PBE gives tetragonal zirconium tantalum carbide (ZrTaC2) in P4/mmm an a of 3.244 Å, a unit-cell edge length c of 4.561 Å, a ρ of 10.25 g/cm3, an average nearest-neighbor distance of 2.280 Å and a minimum distance between any two atoms of 2.280 Å.
PBE predicts that the (11-20) facet of trigonal ordered W0.5Mo0.5N in P3m1 (4.4 Å film) has a surface energy per unit area of 1.29 J m-2.
PBE gives lonsdaleite-type Sn (remark: doubtful) a DOS near EF (about ±0.2 eV) of 0.054 states/eV per atom.
PBE gives zinc-blende GaAs in F-43m an a of 5.748 Å, a ρ of 5.059 g/cm3, an average nearest-neighbor distance of 2.489 Å and an avg. distance from As to its 4 NNs of 2.489 Å. When GaAs (F-43m) is measured, a = 5.65 Å (300 K) and the density is 5.32 g/cm³ (semi-insulating).
PBEsol gives the (110) facet of monoclinic AgCu2Al3 intermetallic in P2/m (4.8 Å film) (remark: doubtful) a DOS near EF (about ±0.2 eV) of 0.260 states/eV per atom.
WC predicts that a S-for-Cl substitution in tetragonal LaOCl (1 in 8) (remark: doubtful: it includes the strain energy of another functional's geometry) has a ΔE_sub of 3.00 eV.
PET-OMat-S (machine-learned potential) predicts that the (11-20) surface of B2NP in R3m (8.7 Å film) has a surface energy per unit area of 0.38 J m-2.
MACE-MPA-0 (machine-learned potential) gives tetragonal ordered K2.5Na0.5AuO in I4/mmm (remark: doubtful: the cell and its end members may not have kept one structure) an E_mix (ref. K3AuO and Na3AuO, both Pm-3m) of -3.279 meV per atom.
PBEsol gives an atomically thin sheet of Nb3SnSe5S3 (remark: doubtful: the cell and its end members may not have kept one structure) an E_mix (reference: Nb3SnS8 and Nb3SnSe8 sheets of the same type) of 5.608 meV per atom.
PET-MAD-S 1.6 (machine-learned potential) gives monoclinic Zr5C2N3 in C2/m a bulk modulus B of 215 GPa.
PBEsol predicts that the (11-20) facet of rhombohedral TaGe2Sb in R3m (3.7 Å film) has an average nearest-neighbor distance of 2.509 Å, an extent of the slab's atomic coordinates along the surface normal of 2.866 Å and a minimum distance between any two atoms of 2.458 Å.
optB88-vdW predicts that monoclinic ordered WGe0.4Si1.6 in C2/m (remark: doubtful: it includes the strain energy of another functional's geometry) has a formation enthalpy of -0.11 eV per atom.
PET-OMat-S (machine-learned potential) predicts that a Mn-for-Ni substitution (site 1 of 2) in orthorhombic cobalt nickel silicide (CoNi3Si8) in Pmmm (1 in 6) has a ΔE_sub of 0.49 eV.
PBEsol predicts that Ge substituting for Sb in NiSb2O4 in P42/mbc (1 in 8) (remark: not the ground state) has a net magnetic moment of the simulation cell (spin only) of 7 μB and a highest spin magnetic moment among all atomic sites of 1.343 μB.
LDA gives a neutral C vacancy (site 1 of 3) in monoclinic Si2CGe in Pm (24-atom cell, from the pure elements) (remark: doubtful: it includes the strain energy of another functional's geometry) a formation energy of 0.94 eV.
PBE+D4 gives an atomically thin sheet of monoclinic ordered Al0.5Ga0.5Cl3 in C2 (1 layer) an ionization energy of 7.96 eV.
PET-OMAD-S (machine-learned potential) predicts that the (010) facet of beta-Ga2Se3 (17.5 Å film) has a surface energy per unit area of 0.37 J m-2.
PET-OMat-S (machine-learned potential) predicts that the (110) surface of YAl2N3 in Cmc21 (15.0 Å film) has a surface energy per unit area of 1.54 J m-2.
RPBE predicts that trigonal CoCuSn2 intermetallic in P-3m1 (remark: doubtful: it includes the strain energy of another functional's geometry) has a formation enthalpy of 0.18 eV per atom.
PBE+D3(BJ) gives an atomically thin sheet of rhombohedral BiSbTe3 in R3m (2 layers) a cleavage energy Ecl of 0.47 J m-2.
LAK gives Y2Zn17 in R-3m a calculated band gap Eg of 0.00 eV.
LDA predicts that cubic Y3ScCu4 intermetallic in Im-3m has a DOS near EF (about ±0.4 eV) of 0.722 states/eV per atom.
r2SCAN predicts that the (001) facet of rock-salt NaCl in Fm-3m (8.4 Å film) (remark: doubtful) has a minimum distance between any two atoms of 2.741 Å.
PBE+D2 gives cubic ordered Al0.25In0.75N in P-43m an average volume per atom of 14.2 A^3/atom.